Formula  Symmetry  Theory  Remark  Result
monoclinic Ga10Sr3GeO20  No. 12  HSE06  -  calculated E_g 4.5 eV
monoclinic Pt2MnTe6  No. 12  r²SCAN+rVV10  -  ρλ along the worst axis 54.1 ×10⁻¹⁶ Ω m²; current spin polarization 55 %
monoclinic C9H9F3N2O3S  No. 4  r²SCAN+rVV10 shifted to the HSE06 gap  -  n_∞ 1.68; electronic contribution to the dielectric constant 2.83; n at 589 nm 1.71; long-wavelength birefringence 0.196; birefringence (λ = 589 nm) 0.223; Abbe number (ν_d) 29
tetragonal PdW4V5  No. 123  r2SCAN  -  abs. cross section per particle volume (small sphere in water, 400–700 nm) 12 μm²/μm³; abs. cross section per particle volume (small sphere in water, 700–1350 nm) 3.4 μm²/μm³
KBr2F  P4/mmm  HSE06  -  calculated direct band gap 2.65 eV; calculated E_g (with SOC) 2.46 eV
orthorhombic Zn4SrSi2  No. 65  r2SCAN  -  bulk modulus B_0 73 GPa
Hf2ON2  P1  r2SCAN  -  effective mass of holes at 21° to the ab-plane normal 1.2 m0; hole effective mass at 21° from [1−10] 2.6 m0; hole effective mass at 5° from [110] 11 m0
tetragonal In2ZnAu7Sb2  No. 139  r2SCAN  -  magnitude of e²qQ/h at the In site 402 MHz; highest NQR transition frequency for In 67.0 MHz
Sr3In3Ga2  Cmcm  r2SCAN  -  In 5s electron count per atom (filled states) 1.3; band center ε_5s − E_F of occupied In states -5.48 eV; In 5p electron count per atom (filled states) 2.5; band center ε_5p − E_F of occupied In states -2.03 eV; Ga 4s electron count per atom (filled states) 1.2; band center ε_4s − E_F of occupied Ga states -6.28 eV
monoclinic BiPbTlS3  No. 11  r²SCAN+rVV10  -  calculated direct band gap 0.76 eV; calculated E_g (with SOC) 0.30 eV
rhombohedral Sn2Pt7Sr3  No. 166  r2SCAN  -  interband ε_2 at 0.5 eV 66; interband ε_2 at 0.75 eV 51; interband ε_2 at 1 eV 45; interband ε_2 at 1.25 eV 38; interband ε_2 at 1.5 eV 25; interband ε_2 at 2 eV 15
monoclinic nickel sulphate (NiSO4)  No. 11  r²SCAN+U+rVV10  -  shortest S–O bond length 1.47 Å; shortest Ni–O bond length 2.09 Å
hexagonal lanthanum indium oxide (LaInO3)  No. 194  r2SCAN  -  energy separation between the two highest valence bands 0.00 eV
tetragonal CuIr3Rh12  No. 123  r2SCAN  -  density of states at the Fermi energy 1.14 per eV per atom
orthorhombic TmPS  No. 62  HSE06  4f levels left out  calculated E_g 0.6 eV
monoclinic YLiO2  -  r2SCAN  -  Y 4d electron count per atom (filled states) 1.3; mean energy of the filled yttrium 4d states measured from the valence band edge -1.91 eV; O 2p electron count per atom (filled states) 5.1; mean energy of the filled oxygen 2p states measured from the valence band edge -1.34 eV
sulvanite-type copper vanadium selenide  -  r2SCAN  -  bulk modulus B_0 40 GPa
orthorhombic Pt2K3S4  No. 63  r²SCAN+rVV10  -  cell volume per atom 26 Å³ per atom
orthorhombic PdHf3N  No. 63  r2SCAN  -  formation energy per atom -1.1 eV/atom
Ca4Cu2Ag5  P2/m  r2SCAN  -  ε_1 at 633 nm -12; optical dielectric constant (imaginary part, 633 nm) 11
hexagonal MnScP  No. 189  r2SCAN  -  N_3d(E_F) of Sc in states/(eV·Sc atom) 0.39; N_3d(E_F) of Mn in states/(eV·Mn atom) 0.43; N_3p(E_F) of P in states/(eV·P atom) 0.065
tetragonal PdNiCo2N  No. 123  r2SCAN  -  ρλ along the worst axis 16.8 ×10⁻¹⁶ Ω m²; current spin polarization 9 %
hexagonal Al6ScY2  No. 191  r2SCAN  -  interband ε_2 at 0.5 eV 17; interband ε_2 at 0.75 eV 23; interband ε_2 at 1 eV 26; interband ε_2 at 1.25 eV 25; interband ε_2 at 1.5 eV 23; interband ε_2 at 2 eV 20
monoclinic Ga2Cs2TeS3  No. 8  r²SCAN+rVV10  -  energy separation between the two highest valence bands 0.00 eV